r²SCAN+U ΔSCF, scaled to measurement predicts that BaLuGaO$_{2}$S$_{2}$ [Pnma] has an estimated E$_{abs}$ (Ce³⁺, lowest 4f→5d) of 2.16 eV. r²SCAN+U ΔSCF, scaled to measurement predicts that Gd$_{3}$ScO$_{6}$ [Cmc2$_{1}$] has an estimated E$_{abs}$ (Ce³⁺, lowest 4f→5d) of 2.45 eV.